Computed values

When a surface Mo atom (bonded to O and 10 Mo, and to C of the adsorbate; 1.0 Å below the adsorbate-free surface's top heavy atom) beside intact adsorbed MgCp2 on Mo(110)-(2×1) with 0.5 ML of O in threefold hollow sites (areal coverage of 0.89 per square nanometer) is calculated with r²SCAN ΔSCF on r²SCAN+rVV10 geometries (remark: its lab check passed, but had no case like this; partly dissociated, with a bond stretched by over 18%), the core-level Mo 3d5/2 binding energy (from the Fermi level, calibrated to one measured line) is 228.14 eV, the core-level Mo 3d5/2 binding-energy shift (relative to the substrate's own line) is 0.25 eV, the initial-state part of the Mo 3d5/2 shift (relative to the substrate's own line) is 0.39 eV and the final-state (screening) part of the Mo 3d5/2 shift (relative to the substrate's own line) is -0.14 eV.